{"compound": "F-terminated m-HfO₂(1̄11) (18.3 F nm⁻²)", "system": "C atom (bonded to N and 2 C; one of 2 alike) of intact adsorbed benzotriazole, adsorbate coverage of 0.76 per nm²", "method": "r2SCAN ΔSCF on r2SCAN+rVV10 geometries", "remark": "its lab check passed, but had no case like this; the surface is metastable, as it has a lower form; a bond of the surface opens", "C 1s binding energy (referenced to the vacuum level of the adsorbate-free surface, calibrated to one measured line) [eV]": 292.74}
{"compound": "amorphous In-Ga-Zn-O (In:Ga:Zn = 3:2:1)", "system": "In atom (with a share of the trapped electrons; neighbours O at 2.17, 2.19, 2.26, 2.29 and 2.35 Å; nearest metal In at 2.95 Å; 2.68 Å from the defect) at interstitial H (charge -1; as a hydroxyl; nearest metals Ga at 2.4 Å, Ga at 2.5 Å, Zn at 2.5 Å, In at 2.7 Å and In at 2.7 Å)", "method": "HSE06 ΔSCF on r2SCAN geometries", "remark": "not checked against measurements; a learned potential made the glass; it may ionize in a larger cell; metals trap two of the electrons, and in HSE06 such forms are almost never as stable as charge +1; without the cell's charged background, about 0.2 eV higher per unit of positive charge", "E_B(In 3d) − ⟨E_B(In 3d, defect-free film)⟩ [eV]": -0.47}
{"compound": "gaseous InH(OH)2", "system": "name: hydridodihydroxoindium", "method": "binary-encounter-Bethe (BEB) theory on Hartree-Fock orbitals with an ωB97M-V threshold", "remark": "not checked against measurements", "electron-impact total ionization cross section (TICS) at 12 eV [Å²]": 0.0761}
{"compound": "TiN(111)–Hf₀.₅Zr₀.₅O₂–TiN(111) sandwich structure with Hf₀.₅Zr₀.₅O₂ in the orthorhombic phase", "system": "Ti atom (bonded to 3 N at 2.04 to 2.13 Å, 1 O at 2.25 Å and 1 Si at 2.57 Å; bonded to the added Si; in the electrode's outer plane that the polarization points towards) at Si on Zr's site (2.1 Å into the orthorhombic Hf0.5Zr0.5O2 from the electrode's outer plane that the polarization points towards) in a stack", "method": "LAK ΔSCF on r2SCAN geometries", "remark": "atoms' shifts narrowly missed their lab check; one small model of the interface; includes a wider rearrangement of the stack; atoms move off their sites; the stack's own moments are left out", "Ti 2p3/2 CEBE (zero at E_F, scale calibrated to one measured line) [eV]": 454.40, "Ti 2p XPS chemical shift from the mean line of the electrode interior in the defect-free stack [eV]": -0.58}
{"compound": "amorphous In-Ga-Zn oxide (In:Ga:Zn = 1:2:1)", "system": "In atom (bonded to 6 O; to 5 O without the defect; 2.51 Å from the defect) at interstitial H (charge -1; as a hydroxyl; nearest metals Ga at 2.3 Å, Ga at 2.4 Å, In at 2.5 Å, Ga at 2.6 Å and In at 2.9 Å)", "method": "DFT (r2SCAN)", "remark": "not checked against measurements; a learned potential made the glass; metals trap two of the electrons, and in HSE06 such forms are almost never as stable as charge +1; includes a lasting rearrangement of the glass; without the cell's charged background, about 0.2 eV higher per unit of positive charge; with the core hole its sign may differ", "initial-state chemical shift of the In 1s binding energy from its mean in the defect-free film [eV]": 0.09, "In 1s BE shift (initial state only, same atom, defective minus pristine) [eV]": -0.50}
{"compound": "Ta substituted for one Si atom 0.3 Å below the Si-terminated C49-TiSi₂(021) surface", "system": "lattice parameters a < c < b", "method": "RPBE on rescaled rev-vdW-DF2 geometries", "remark": "the same calculation in rev-vdW-DF2 missed its lab check on pure metals; the real surface would probably be partly covered by its own adatoms", "E_sub (Ta replacing Si, solid Ta and Si as references) [eV]": 1.89, "segregation energy relative to the equivalent site 5.1 Å below the surface (negative if this site is favored) [eV]": -0.26}
{"compound": "Si(110) with a single hydrogen atom chemisorbed on each first-layer silicon atom", "system": "etch step (*Si)(*SiH)SiF2 + F2(g) → (*Si)SiF3 + *SiHF (F2 breaking the Si-Si chain bond; once the site has reacted with 1 HF), 1.25 nm² slab model", "method": "HSE06-D3(BJ)//r2SCAN+rVV10", "remark": "its k-points omit Γ, so the gap may be too wide; the molecule's second half may instead land elsewhere or escape", "computed band gap of the thin slab with adsorbed products, including surface states [eV]": 2.50}
{"compound": "molybdenum-doped α-Ga₂O₃ (R-3c), 3.12% Ga-site substitution, 1.3×10²¹ cm⁻³", "system": "without spin-orbit coupling, periodic arrangement of neutral dopant atoms, undoped bulk r2SCAN cell dimensions", "method": "LAK on r2SCAN geometries", "remark": "not checked against measurements", "first moment of the majority-spin Mo d-derived conduction-band level, measured from the VBM [eV]": 7.07, "lower edge of the majority-spin Mo d band in the conduction band relative to the VBM [eV]": 6.87, "top of the molybdenum d level, majority spin, in the conduction band, above the valence band edge [eV]": 7.25, "filling of the majority-spin Mo d level in the conduction band [%]": 0.0, "Mo weight of the majority-spin Mo d level in the conduction band [%]": 38}
{"compound": "cubic Y₂O₃", "space_group": "No. 206", "system": "Si–vacancy defect pair (Si_Y–V_O), net charge +1, at the Y lattice position having 6 O atoms 2.25 to 2.33 Å away", "method": "DFT (r2SCAN)", "Bader effective charge of an individual Y atom at a distance of 3.1 Å from the defect center [e]": 2.12, "⟨q_Bader⟩ over 2 O atoms at 3.4 Å from the defect centre [e]": -1.48, "Bader effective charge of an individual O atom at a distance of 3.5 Å from the defect center [e]": -1.48, "Bader effective charge of an individual Y atom at a distance of 3.7 Å from the defect center [e]": 2.21, "⟨q_Bader⟩ over 2 Y atoms at 3.9 Å from the defect centre [e]": 2.21, "Bader effective charge of an individual O atom at a distance of 3.9 Å from the defect center [e]": -1.46}
{"compound": "SiCl₃N(C(CH₃)(NCH(CH₃)₂))(CH(CH₃)₂)* → iPr-amd* + SiCl₃* on Ni/Si-terminated NiSi(010) (axes b < a < c)", "system": "iPr-amd: N,N'-diisopropylacetamidinate", "method": "RPBE//rev-vdW-DF2", "remark": "a lower, chelated state may have been missed; the path may rise further; may include a sideways shift of the top layer, which this method favours; only an estimate, as no saddle converged; the reactant is unbound in this method, so this means little", "activation energy from the adsorbed reactant [eV]": 1.56}
{"compound": "OH-terminated α-cristobalite SiO₂(101) with 4.9 single Si-OH groups per nm²", "system": "band of the O-H stretch of weakly hydrogen-bonded OH bonded to Si (one mode per cell) at the reacting site before the step Y-O-H* + HfCl4 → Y-O-HfCl3* + HCl (earlier: YCp3 binds at O-H and loses Cp as CpH, then H2O replaces the grafted group's Cp with OH, releasing CpH (twice)), A_cell = 1.6 nm²", "method": "r2SCAN+rVV10", "remark": "one OH had gained or lost an atom beforehand, which the equation doesn't show; noisy force constants", "bond-parallel Cartesian force constant k_∥ between the two bonded atoms [eV/Å²]": 46.8}
{"compound": "SnAu", "space_group": "No. 194", "system": "(101̄0) cleavage, NiAs-type structure, cut between atomic planes 1.26 Å apart, with Sn outermost on both sides, reconstructed in a cell of 4.36 × 11.21 Å", "method": "RPBE on rescaled r2SCAN geometries", "remark": "not checked against measurements", "ideal work of separation to form two relaxed surfaces in the most favorable configuration found with r2SCAN [J/m^2]": 0.752}
{"compound": "gallium zinc oxide (amorphous, 5 Ga per 1 Zn)", "system": "Ga atom (bonded to 4 O; 3.91 Å from the defect) at an O vacancy (charge 0; the missing O was bonded to 3 Ga; nearest metals Ga at 1.6 Å, Ga at 1.7 Å, Ga at 2.1 Å, Zn at 2.8 Å and Ga at 3.0 Å)", "method": "DFT (r2SCAN)", "remark": "not checked against measurements; a learned potential made the glass; with the core hole its sign may differ", "initial-state chemical shift of the Ga 1s binding energy from its mean in the defect-free film [eV]": -0.11, "Ga 1s BE shift (initial state only, same atom, defective minus pristine) [eV]": -0.12}
{"compound": "gas-phase reaction Mo(N(CH3)2)4 + Si(NH2)4 → Mo(N(CH3)2)3(NH2) + Si(NH2)3(N(CH3)2)", "system": "second reactant: a molecular model of an amino group; surface modeled: silicon nitride", "method": "PBE0-D3(BJ)//ωB97X-D3(BJ)", "remark": "not checked against measurements; DFT didn't confirm the whole path", "ΔH_TS (298 K, singlet, step 1 of 2, vs. separated reactants) [kJ mol⁻¹]": 27.3}
{"compound": "non-crystalline InGaZnO₄ formed by cooling at 270 kelvin per picosecond", "system": "O atom (bonded to 1 Ga and 3 Zn; 3.16 Å from the defect) at interstitial H (charge +1; as a hydroxyl; nearest metals Zn at 2.3 Å, Zn at 2.6 Å, In at 2.7 Å, Ga at 2.7 Å and Zn at 2.7 Å)", "method": "DFT (r2SCAN)", "remark": "not checked against measurements; a learned potential made the glass; without the cell's charged background, about 0.2 eV higher per unit of positive charge; with the core hole its sign may differ", "initial-state chemical shift of the O 1s binding energy from its mean in the defect-free film [eV]": 0.58, "O 1s BE shift (initial state only, same atom, defective minus pristine) [eV]": 0.40}
{"compound": "3C-SiC", "system": "F-for-C substitution (F_C), M_tot = 1 μ_B at q = +2, M_tot = 0 μ_B at q = +1", "method": "HISS", "remark": "one vibration describes it poorly; such barriers missed their lab check, and real ones can be far lower", "classical barrier for hole capture at charge state +1 (configuration-coordinate diagram) [eV]": 0.04, "Marcus-theory energy barrier to hole capture, initial charge +1 [eV]": 0.11}
{"compound": "amorphous In-Ga-Zn-O (In:Ga:Zn = 2:1:3)", "system": "O atom (neighbours Zn at 1.89 Å (which has 4 O), Zn at 1.91 Å (4 O), In at 2.19 Å (6 O), Zn at 2.45 Å (5 O); 3.4 Å from the defect) at an O vacancy holding one H (charge 0; as H on metal; the missing O was bonded to 1 In and 2 Zn; nearest metals Zn at 1.9 Å, In at 2.2 Å, Zn at 2.2 Å, In at 2.8 Å and Zn at 3.1 Å)", "method": "LAK on r2SCAN geometries", "remark": "not checked against measurements; a learned potential made the glass; it may ionize in a larger cell; this form is never the stable one in HSE06", "Fermi contact coupling A_iso of ¹⁷O [MHz]": -30.3, "oxygen-17 principal hyperfine parameter A of smallest magnitude [MHz]": -22.9, "intermediate-magnitude principal component of the oxygen-17 hyperfine interaction [MHz]": -23.2, "principal ¹⁷O hyperfine coupling constant of largest magnitude [MHz]": -44.7}
{"compound": "monoclinic ZrO₂", "system": "Cl–H defect pair (Cl_O–Hᵢ), charge -1, spin 1/2, on the O site with 3 Zr at a mean 2.09 Å, about C1 symmetry, nucleus: Zr with 6 O at 2.04 to 2.38 Å, 1 H at 2.11 Å and 1 Cl at 2.73 Å, 3.56 Å from the atom with the most spin", "method": "hybrid DFT (HSE06)", "remark": "not checked against measurements", "e²qQ/h (⁹¹Zr) [MHz]": -38.9, "quadrupole asymmetry parameter": 0.38}
{"compound": "fluorinated C-type In₂O₃(111), 10.1 F per nm²", "system": "etch step *InF4 + HCl(g) → *InF4-Cl + H (on 1 F) (HCl splitting its H-Cl bond), 1.78 nm² slab model", "method": "r2SCAN+rVV10", "remark": "the surface has many forms, and lower ones may exist", "Δμ_z per cell (TS − initial surface, z pointing out of the surface) [e Å]": 0.11}
{"compound": "[WO₂F(OH)₃]3− in water", "system": "distorted octahedron, spin multiplicity 2", "method": "B3LYP-D4/C-PCM with no outer waters", "O–H bond length for the most positively charged H [Å]": 0.968, "vibrational ZPE [kJ mol⁻¹]": 116.2, "co-ordination number of the tungsten centre": 6}
{"compound": "(111) facet of SrF₂", "system": "reaction Sr* + 2 F* + 2 CH3OH(g) → Sr vacancy + Sr(OCH3)2(g) + 2 HF(g) at a top Sr atom (originally bonded to 7 F), A = 1.29 nm² per surface cell", "method": "HSE06-D3(BJ)//r2SCAN+rVV10", "remark": "r2SCAN+rVV10 missed its lab check on which materials etch", "overall energy of reaction per atom etched [eV]": 8.01}
{"compound": "Y,V-codoped polar orthorhombic ZrO₂ (Pca2₁) with 6.25% Y and 6.25% V on the cation sites", "system": "mechanically free, single Zr₂₈Y₂V₂O₆₄ SQS, monodomain, long axis as 1, polarization as 3, sign of P taken from the fluorite reference", "method": "r2SCAN+rVV10", "remark": "not checked against measurements", "piezoelectric stress coefficient e31 [C/m2]": -2.49, "piezoelectric stress coefficient e32 [C/m2]": -4.36, "piezoelectric stress coefficient e15 [C/m2]": -0.60, "piezoelectric stress coefficient e24 [C/m2]": 1.12}
{"compound": "C", "space_group": "Fd-3m", "system": "Se on C's site, charge -1, spin 1/2, about Cs symmetry, nucleus: C with 4 C at 1.53 to 1.57 Å, 3.07 Å from the atom with the most spin, mean of 2 alike", "method": "DD-PBE0 on HSE06 geometries", "remark": "this charge is never the stable one; probably depends on the cell's size", "carbon-13 contact hyperfine coupling [MHz]": 31.8, "¹³C anisotropic hyperfine parameter b (A∥ = a + 2b) [MHz]": 0.82, "N↑ − N↓ in the atom's Voronoi cell [electrons]": 0.010}
{"compound": "Si(001)/SiO₂/HfO₂ stack", "system": "model's 2 Hf atoms bonded to five O in the amorphous HfO2 in a stack", "method": "PBEsol on HSE06 geometries", "remark": "atoms' shifts narrowly missed their lab check; one small model of the interface; the frozen core made Hf's shifts 21% too large in test molecules", "average initial-state binding-energy shift ΔE_B of the Hf 4f level from its mean in the interior of the amorphous HfO₂ [eV]": 0.10, "lowest initial-state contribution to the hafnium 4f chemical shift from the mean peak position inside the amorphous HfO₂ [eV]": -0.18, "maximum initial-state Hf 4f core-level shift relative to the mean line inside the amorphous HfO₂ [eV]": 0.38}
{"compound": "HfO₂-covered Si(001)", "system": "Hf atom (bonded to 6 O at 2.00 to 2.31 Å and 1 F at 2.66 Å; bonded to the added F; 3.1 Å into the amorphous HfO2 from the interface) at an O vacancy with added F (charge +1; 0.5 Å into the amorphous HfO2 from the interface) in a stack", "method": "PBEsol ΔSCF on HSE06 geometries", "remark": "atoms' shifts narrowly missed their lab check; one small model of the interface; a final state kept from drawing electrons into an empty level; the frozen core made Hf's shifts 21% too large in test molecules", "Hf 4f core-level shift relative to the same atom in the defect-free structure [eV]": 0.12, "initial-state component of the Hf 4f CLS vs. the same atom in the defect-free cell [eV]": 0.03, "Hf 4f chemical shift due to final-state effects, relative to the same atom in the defect-free system [eV]": 0.09}
{"compound": "Al₃Nb", "space_group": "No. 139", "system": "vanadium-for-Al substitution, lowest-energy inequivalent site, rich limits bounded by the elemental phases or spontaneous vacancy formation, competing compounds not considered", "method": "optB86b-vdW on r2SCAN geometries", "remark": "not checked against measurements", "V impurity formation energy in the Nb-rich limit, referenced to bulk V [eV]": 0.80, "V impurity formation energy in the Al-rich limit, referenced to bulk V [eV]": 1.36}
{"compound": "ZrHfO₄", "space_group": "No. 7", "system": "Mg–Ti defect pair (Mg_Hf–Ti_Hf), ordered alloy, lowest-energy configuration for each charge state", "method": "hybrid DFT (HSE06)", "remark": "the pair may not be bound; its two charges lie on unlike sites or axes; not checked against measurements", "transition level ε(2-/3-) measured from the VBM [eV]": 4.14, "pressure dependence of the (-2/-3) level above E_V, d(E_T − E_V)/dP [meV/GPa]": 22, "pressure coefficient of E_C − ε(-2/-3) [meV/GPa]": -11}
{"compound": "amorphous In-Ga-Zn-O (In:Ga:Zn = 5:1:6)", "system": "O atom (bonded to 2 In and 2 Zn; 3.40 Å from the defect) at an O vacancy holding one H (charge +1; as H on metal; the missing O was bonded to 2 In and 2 Zn; nearest metals In at 1.8 Å, In at 2.1 Å, Zn at 2.4 Å, Zn at 2.7 Å and Zn at 2.9 Å)", "method": "HSE06 on r2SCAN geometries", "remark": "such values missed their lab check; a learned potential made the glass; includes a lasting rearrangement of the glass", "NQCC C_Q for ¹⁷O [MHz]": 2.18}
{"compound": "Al₂SbAs", "space_group": "No. 115", "system": "Ti-for-Al substitution (Ti_Al), ordered phase of the alloy", "method": "hybrid DFT (HSE06)", "remark": "this method missed its lab check on levels", "zero-phonon energy for electron capture at a centre of charge +1 [eV]": 1.10, "Franck–Condon shift for electron capture at charge +1 [eV]": 0.14, "mean phonon energy of the q → q − 1 electron-capture transition with q = +1 [meV]": 33, "lower bound on the Huang–Rhys factor S for electron capture in charge state +1": 4.3, "classical NMP barrier (e⁻ capture, initial charge state +1) [eV]": 1.59, "emission peak energy for radiative electron capture in charge state +1 [eV]": 0.95}
{"compound": "ZnTe", "system": "Pb-for-Zn substitution (Pb_Zn), atoms exchanged with reservoirs of the pure elements", "method": "r2SCAN+rVV10 with HSE06 band edges", "remark": "not checked against measurements", "defect formation energy E^f for a mid-gap Fermi level [eV]": 1.59, "favoured charge state with the Fermi energy at the middle of the band gap [e]": 0.00}
{"compound": "Si₀.₅Ge₀.₅(100)-2×1 with one F saturating the dangling bond of each dimer atom", "system": "etch step F2(g) → F (on a further Ge and a further Ge) + F (on the site's neighbour Ge), with the surface's Ge-Ge parted (the first reaction of F2 near the Si-Ge back bond of (*Ge)(*GeF)(*Si)SiF), near the site: one Ge that starts bonded to Si at 2.39, Ge at 2.44, Ge at 2.44 and Ge at 2.45 Å, 1.22 nm² cell", "method": "r2SCAN+rVV10", "remark": "not checked against measurements; one random arrangement of the alloy", "energy of adsorption before reaction (negative = favourable) [eV]": -0.29, "ΔE (separated reactants → product) [eV]": -4.75}
{"compound": "hydroxylated anatase TiO₂(001) (4.7 terminal OH nm⁻²)", "system": "reaction O-H* + TiBr4 → O-TiBr3* + HBr (first ligand exchange), lateral cell area of 1.28 nm²", "method": "ωB97M-V//r2SCAN+rVV10", "remark": "not checked against measurements", "reaction energy after desorption of the gaseous product, relative to the separated reactants [eV]": -0.20, "reaction energy from separated reactants to separated products, best site found [eV]": -0.61, "reaction energy to the adsorbed product state, referenced to the separated reactants, before desorption [eV]": -0.31, "energy needed to release the adsorbed product into the gas phase [eV]": 0.11}